Computed values

| Crystal | Symmetry | Functional | Result | measured |
|---|---|---|---|---|
| Mn2InW3Se8 | #8 | HSE06 | theoretical minimum vertical gap between the valence and conduction bands 1.05 eV | - |
| monoclinic wolframite-type CuWO4 | P2/c | r2SCAN+U | formation energy per atom -1.73 eV atom⁻¹ | CuWO4 (P-1): formation enthalpy -1105 kJ/mol (298 K) |